DFT results

MoWTi₂S₈ in Imm2, No. 44, W_{Ti}⁰, 24-atom simulation cell by r²SCAN+rVV10 (remark: doubtful: the average over energy may be far from the value at the Fermi level itself, and can even change the other way) -> density of states N(E) averaged over approximately EF ± 0.4 eV 0.315 states/eV per atom
Zn₄AuCa₅ in P4/mmm, No. 123, Sr_{Ca} (site 2 of 3), doped with 10% strontium by HLE17 -> density of states N(E) averaged over approximately EF ± 0.4 eV 0.751 states/eV per atom
Ga₃Au₄Sb₃ in P3m1, No. 156, Zn_{Au} (site 3 of 4), on 1 of 12 sublattice sites by GGA-PBEsol -> density of states N(E) averaged over approximately EF ± 0.4 eV 0.364 states/eV per atom
Hf2SnSe4Te2 in P3m1, Bi substituting for Hf (next to 6 Se), 1 in 8 by r²SCAN+D3(BJ) -> density of states N(E) averaged over approximately EF ± 0.4 eV 0.260 states/eV per atom
Al₃Cu₈Ni in C2, No. 5 by BEEF-vdW -> density of states N(E) averaged over approximately EF ± 0.4 eV 0.344 states/eV per atom
Ge₂SiC in R3m, No. 160 by GGA-PBEsol -> density of states N(E) averaged over approximately EF ± 0.4 eV 0.169 states/eV per atom
Fe2RhPd in P4/mmm, Pt substituting for Pd, 1 in 8 by r²SCAN -> density of states N(E) averaged over approximately EF ± 0.4 eV 0.558 states/eV per atom, total spin moment per cell 0.000 μB, highest spin moment of any atom 3.245 μB
Ga₄Zr₈CN₃ in P3̄m1, No. 164, V_{Zr}⁰ (site 4 of 4), 48-atom simulation cell by HSEsol -> density of states N(E) averaged over approximately EF ± 0.4 eV 0.289 states/eV per atom
Al₂Ta₃Zr₃C₄ in P3m1, No. 156, Ge_{Al} (next to 6 Al, 3 Ta and 3 Zr), on 1 of 6 sublattice sites by HSE -> density of states N(E) averaged over approximately EF ± 0.4 eV 0.258 states/eV per atom
MoW₆Ta in P4/mmm, No. 123, Mo_{W}⁰ (site 3 of 3), 32-atom simulation cell by BEEF-vdW -> density of states N(E) averaged over approximately EF ± 0.4 eV 0.428 states/eV per atom
AlNiHf₄ in I422, No. 97, Zn_{Al}, on 1 of 4 sublattice sites by r²SCAN -> density of states N(E) averaged over approximately EF ± 0.4 eV 1.072 states/eV per atom
BaMgZn2Al2 in P-3m1, In substituting for Zn, 1 in 8 by AM05 -> density of states N(E) averaged over approximately EF ± 0.4 eV 0.459 states/eV per atom
Co₈WTa₃ in P3m1, No. 156, V_{Ta}⁰ (next to 12 Co and 4 Ta), 36-atom simulation cell by GGA-PBEsol -> density of states N(E) averaged over approximately EF ± 0.4 eV 1.392 states/eV per atom, spin polarization near EF -7.16 %, total spin moment per cell 9.585 μB, highest spin moment of any atom 0.641 μB
HfZrV4 in F-43m, Mo substituting for Hf, 1 in 4 by HISS -> density of states N(E) averaged over approximately EF ± 0.4 eV 1.380 states/eV per atom
MoWSi2Ge2 in Cmmm by optB88-vdW -> density of states N(E) averaged over approximately EF ± 0.4 eV 0.187 states/eV per atom
Ni₃CoVSi₇ in Amm2, No. 38, As_{Si} (site 3 of 5), on 1 of 14 sublattice sites by r²SCAN -> density of states N(E) averaged over approximately EF ± 0.4 eV 0.423 states/eV per atom